SiO₂(101) (α-cristobalite, OSiMe3: 2.4 nm⁻², OH: 2.4 nm⁻²), C atom (bonded to 2 H, C and Al; C-C 1.53 Å, C-Al 1.98 Å) of intact adsorbed AlEt3, coverage 0.61 per nm²; r2SCAN ΔSCF on r2SCAN+rVV10 geometries (remark: its lab check passed, but had no case like this; one of several forms of this termination); carbon 1s ionisation energy referred to the adsorbate-free surface's vacuum level after calibration against a single measured line: 287.89 eV